Computed values

The (11-20) surface of Mo4GaGeC2 (P-6m2) (6.2 Å film) was studied in GGA-PBEsol, where its work function Φ equals 4.2 eV.
The (100) surface of Pt4NiGa (Cmmm) (7.8 Å film) was studied in GGA-PBEsol, where its work function Φ equals 5.4 eV.
The (001) surface of Fe4Pt3Pd2 (C2/m) (7.7 Å film) was studied in r²SCAN, where its work function Φ equals 4.8 eV.
A (010) film of MgTiAu4 (about 9 Å thick ({001} on the underlying tetragonal axes)) was studied in vdW-DF-cx, where its work function Φ equals 5.1 eV.
the (11-20) rhombohedral Ta3W3Mo surface (R3m, No. 160) (4.5 Å film) was studied in GGA-PBEsol, where its work function Φ equals 4.6 eV.
Within GGA-PBEsol, the (010) surface of Hf2NiGe2 (C2/m) (3.9 Å film) is found to have a work function Φ of 4.4 eV.
the (101) tetragonal CsRh2As2 surface (I4/mmm, No. 139) (11.5 Å film) was studied in r²SCAN, where its work function Φ equals 3.9 eV.
A thin film exposing the (0001) face of Pt2AuSn4 (about 9 Å thick (on the ordered crystal's own axes), with Al for the outermost Sn) was studied in GGA-PBEsol, where its work function Φ equals 4.6 eV.
Within r2SCAN+rVV10, the (11-20) rhombohedral Co2Pt2Ni3 surface (R-3m, No. 166) (5.2 Å film) is found to have a work function Φ of 4.7 eV.
Within r²SCAN, the (100) surface of Sc2Ru3In (Cmmm) (4.4 Å film) is found to have a work function Φ of 3.9 eV.
Within HSE, a (010) film of CN (about 11 Å thick) (remark: doubtful) is found to have a work function Φ of 4.1 eV.
Within MS-B86bl, the (010) orthorhombic Pd2Bi surface (Cmc21, No. 36) (18.2 Å film) is found to have a work function Φ of 4.2 eV.
Within SG4, the (100) tetragonal SrMgZnGe2 surface (I-4m2, No. 119) (10.9 Å film) is found to have a work function Φ of 3.5 eV.
Within HISS, the (10-10) hexagonal La2Pd3Zn6 surface (P-62m, No. 189) (19.8 Å film) is found to have a work function Φ of 3.5 eV.
the (001) tetragonal LaPd4Sn6 surface (I-42m, No. 121) (15.0 Å film) was studied in HSE, where its work function Φ equals 4.3 eV.
A vanadium atom occupying a Nb lattice site in a sheet of niobium disulfide (NbS2) (1 in 12) was studied in r²SCAN (remark: doubtful), where its work function Φ equals 5.5 eV.
Within HSE12s+SOC, the (100) orthorhombic Ca2Pd2Ag surface (Immm, No. 71) (8.9 Å film) is found to have a work function Φ of 3.1 eV.
the (11-20) trigonal RuRh3Co2 surface (P3m1, No. 156) (6.6 Å film) was studied in HISS (remark: doubtful), where its work function Φ equals 4.3 eV.
the (100) tetragonal VWRu surface (P4/nmm, No. 129) (7.6 Å film) was studied in r²SCAN, where its work function Φ equals 3.9 eV.
the (110) tetragonal Nb5Mn4Ru surface (P4/mmm, No. 123) (4.3 Å film) was studied in r²SCAN (remark: doubtful), where its work function Φ equals 4.3 eV.
the (101) tetragonal Ti5Se4 surface (I4/m, No. 87) (6.5 Å film) was studied in HSE, where its work function Φ equals 3.5 eV.
Within GGA-PBEsol, the (10-10) hexagonal Sc3Ir2In3 surface (P-62m, No. 189) (19.2 Å film) is found to have a work function Φ of 3.6 eV.
Within DFT-LDA, the (110) tetragonal TaPt surface (P4/nmm, No. 129) (14.2 Å film) is found to have a work function Φ of 4.7 eV.
the (010) orthorhombic FeCo5 surface (Cmmm, No. 65) (5.3 Å film) was studied in HSE, where its work function Φ equals 4.2 eV.
Within r2SCAN+SOC, the (110) surface of ScZrPtPd (F-43m) (7.0 Å film) is found to have a work function Φ of 3.6 eV.
Within DFT-LDA, the (110) cubic WMn2Ga surface (Fm-3m, No. 225) (8.3 Å film) is found to have a work function Φ of 5.1 eV.
the (001) orthorhombic Ti5C4O surface (Immm, No. 71) (15.2 Å film) was studied in HSEsol, where its work function Φ equals 3.6 eV.
Within BEEF-vdW, the (110) tetragonal Ba8Mg surface (I4/mmm, No. 139) (10.1 Å film) is found to have a work function Φ of 2.6 eV.
A 2D sheet of UNI was studied in GGA-PBEsol (remark: doubtful), where its work function Φ equals 4.0 eV.
Within HSE, the (100) monoclinic Au8InSn2 surface (C2/m, No. 12) (14.7 Å film) (remark: doubtful) is found to have a work function Φ of 4.5 eV.
the (100) tetragonal BaCa surface (P4/nmm, No. 129) (11.7 Å film) was studied in HSE12s, where its work function Φ equals 2.5 eV.
Within r2SCAN+D3(BJ), the (001) orthorhombic PtPd2Cu surface (Cmcm, No. 63) (3.8 Å film) is found to have a work function Φ of 5.2 eV.